First-principles data

Within DFT (LDA), AuBr2ClNa2Rb2 in P2/m is found to have a CBM effective mass of 0.40 mₑ.
Cr2LaSi2 in I4/mmm (uniaxially strained by -0.8% along [110]) was studied in MACE-MPA-0 (machine-learned potential), where its cell volume per atom equals 18 A^3/atom.
Within DFT-PBEsol, Nb3S10V in Pm is found to have a cell volume per atom of 26 A^3/atom.
Within DFT-PBEsol, Cu2GeS3 in Cm is found to have a density of states within about 0.4 eV of the Fermi energy of 0.364 states/eV per atom.
Within DFT-r2SCAN, PdTa2 in I4/mcm is found to have a cell volume per atom of 17 A^3/atom.
Sc3CoAg2 in P4/mmm (+1.5% biaxial strain in the (001) plane) was studied in DFT-PBEsol, where its cell volume per atom equals 18 A^3/atom.
GeLi3 in Fm-3m was studied in DFT-PBEsol, where its C44 equals 46.48 GPa and its Poisson's ratio ν_H in the Hill approximation equals 0.205.
Within DFT-PBEsol, C5Ca4FeNi2 in C2/m ((001) biaxial strain, ε = +1.5%) (remark: not the ground state) is found to have a longest Ca–neighbour distance in the first coordination sphere of 3.202 Å and a perpendicular strain ε_⊥ along the (001) normal of -1.696 %.
BaGe4O9 in P321 (+1.6% biaxial strain in the (11-20) plane, other dimensions held) was studied in DFT-r2SCAN (remark: doubtful: two programs disagree under PBEsol), where its E_strained − E_unstrained equals 4.857 meV per atom.
AgCSe3 in R-3c was studied in DFT-r2SCAN, where its formation enthalpy equals 0.4 eV atom⁻¹.
Experimentally, unstrained Se2Ta (phase not stated) has a band gap of 0 eV (a metal, no gap). Se2Ta in R-3m (uniaxially strained by +0.8% along [1-100]) was studied in HSE06+D3(BJ), where its calculated E_gap equals 0.0 eV.
Ga2SSeTe in Cc (+1.5% [010]/[001] shear strain) was studied in DFT-PBEsol, where its directionally averaged hole effective mass (harmonic mean) equals 0.438 mₑ, its median energy of optical excitations equals 4.692 eV, its E_strained − E_unstrained equals 0.369 meV per atom and its τ equals 0.301 GPa.
Within PET-OMAD-S (machine-learned potential), Al5Ga3P6Sb2 in Cm (remark: without LO-TO splitting) is found to have a highest optical phonon frequency at Γ of 439 cm⁻¹.
Within DFT-r2SCAN, Ga8RuU2 in P4/mmm (uniaxially strained by +2.4% along [001]) (remark: not the ground state; doubtful) is found to have an E_strained − E_unstrained of 4.342 meV per atom and a uniaxial stress σ (positive in tension) of 3.233 GPa.
Fe2Co2Si in R-3m was studied in DFT-PBEsol, where its Hill-averaged shear modulus G_H equals 109.4 GPa, its E_VRH equals 283.1 GPa, its C11 equals 424.2 GPa, its C12 equals 160.0 GPa, its C13 equals 115.8 GPa and its C33 equals 427.4 GPa.
NaO5PSn in C2/c was studied in SevenNet-0+D3(BJ) (machine-learned potential), where its cell volume per atom equals 12 A^3/atom.
Within MACE-MPA-0 (machine-learned potential), Cu9GeIn2 in P4/mmm is found to have a bulk modulus K of 114 GPa.
Within HSE06+D3, AlIn2Se3 in P1 (+2.4% uniaxial strain along [010]) is found to have a lattice parameter a of 6.806 Å, a b lattice parameter of 6.957 Å, a length of lattice vector c of 8.781 Å, a density of 4.752 g/cm^3, an avg. NN distance r_NN of 2.497 Å and a shortest bond length from Al to its first coordination sphere of 2.414 Å.
Within DFT-r2SCAN, CuMoO4 in P4/nbm (remark: doubtful: two programs disagree under PBEsol) is found to have a k at 193 nm of 1.415.
AlIn4P3Sb2 in Imm2 was studied in DFT-r2SCAN, where its cell volume per atom equals 28 A^3/atom.
Within r2SCAN+rVV10, AuCuIn4Sr2 in Amm2 is found to have a formation enthalpy of -0.5 eV atom⁻¹.
Fe2Ni3Pt2 in Cmmm (uniaxially strained by +0.5% along [100]) was studied in DFT-PBEsol, where its longest Pt–neighbour distance in the first coordination sphere equals 2.761 Å and its average transverse strain equals -0.150 %.
Within DFT-r2SCAN, AuBi2LiSe4 in P2/m is found to have a mean distance d_avg of the 6 nearest atoms from the Au site of 2.864 Å.
AsKZn in P63/mmc (constrained to the RbZnAs lattice) was studied in DFT-HSE06, where its avg. NN distance r_NN equals 2.872 Å and its mean distance d_avg of the 12 nearest atoms from the K site equals 3.695 Å.
Within DFT-PBEsol, AlNaSe4Zn2 in I-42m is found to have a C33 of 58.26 GPa, a C44 of 21.15 GPa, a Poisson's ratio ν_H in the Hill approximation of 0.360, a longitudinal wave velocity of the polycrystalline aggregate of 4.125 km s⁻¹, a transverse acoustic velocity v_T in polycrystalline form of 1.930 km s⁻¹ and a Debye temperature from elastic wave velocities of 223.4 K.
C6H4INO in P21 was studied in CAM-B3LYP, where its calculated E_gap equals 5.6 eV.
MgPd2Zr in Fm-3m was studied in DFT-HSE06, where its calculated E_gap equals 0.0 eV.
Within DFT-PBEsol, Ba2CoCuN in P4/mmm (constrained to the Ba2CoAuN lattice) is found to have a calculated E_gap of 0.0 eV.
Within DFT-PBEsol, Al4Co5 in I4/mmm (remark: doubtful: the cell is unstable against strain in DFT) is found to have a C11 of -32.06 GPa, a C12 of 373.4 GPa, a C13 of 143.1 GPa, a C33 of 233.4 GPa and a C44 of 142.4 GPa.
Within TM, Co5CuNi in I4mm is found to have a density of states within about 0.2 eV of the Fermi energy of 0.937 states/eV per atom, a near-E_F spin polarization of -69.56 % and a largest local spin magnetic moment μ_spin of 1.732 μB.
Hg3MnSe4 in P-43m (ferromagnetic) was studied in MS-PBEl, where its total magnetic moment per atom equals 0.6 μ_B/atom.
Within DFT-PBEsol, scheelite-type BaO4W in I41/a ((001) biaxial strain, ε = -0.75%) is found to have an E_strained − E_unstrained of 0.867 meV per atom and an average in-plane stress (σ_xx + σ_yy)/2 (tensile > 0) of -0.860 GPa.